| crystal | system | theory | remark | result |
|---|---|---|---|---|
| atomic Cl adsorbed on Al-terminated θ-CuAl2(001) precovered with 3.4 CH3CH(CH2)CH3 per nm² | 1.46 nm² cell | rev-vdW-DF2 | the surface itself rearranges | shortest bond from adsorbate Cl to surface Al 2.21 Å |
| AlMe2Cl adsorbed on fluorinated α-Al2O3(0001), with 5.1 terminal F and 5.1 bridging F per nm² | undissociated, 0.73 molecules/nm² | r2SCAN+rVV10 | - | shortest bond from adsorbate Cl to surface Al 2.21 Å; shortest bond from adsorbate Al to surface F 1.82 Å; largest change in Al-Cl bond length on adsorption 0.331 Å; largest change in Al-C bond length on adsorption -0.012 Å |
| (CH3)2AlCl adsorbed on unterminated Al(111) | undissociated, 0.91 molecules/nm² | r2SCAN+rVV10 | - | shortest bond from adsorbate Cl to surface Al 2.43 Å; largest change in Al-Cl bond length on adsorption 0.186 Å; largest change in Al-C bond length on adsorption 0.029 Å |
| Al(CH3CH(CH2)CH3)3Cl adsorbed on the Al-terminated Al3Ti(110) surface | - | rev-vdW-DF2 | - | shortest bond from adsorbate Cl to surface Al 2.36 Å; longest Al-C bond length within the adsorbate 2.04 Å; longest C-C bond length within the adsorbate 1.55 Å; Al-Cl bond length within the adsorbate 2.41 Å |